Computed values

When an interstitial boron atom (B$_{\mathrm{i}}$) in GaN (gallium nitride) (charge state +1) is calculated with PBEsol, the minimum boron–nitrogen separation r$_{min}$ is 1.29 angstrom, the bond-stretching force constant k between B and its nearest N neighbor is 63.0 eV/Å², the minimum boron–gallium separation r$_{min}$ is 1.93 angstrom, the bond-stretching force constant k between B and its nearest Ga neighbor is 15.3 eV/Å², the boron–gallium separation for the 2nd through 4th closest neighboring gallium atoms is 2.45 angstrom and the B–Ga stretching force constant for the 2nd to 4th nearest Ga atoms is 2.6 eV/Å².